cubic potassium hexafluorotantalate (space group Fm$\bar{3}$m) (temperature: 300) was studied in self-consistent phonons (a learned potential corrected by PBEsol, on DFT's structure as the potential relaxed it when warm), where its T$_{min}$ for dynamical stability (SCPH, PBEsol-corrected MLIP) equals 0.0 K.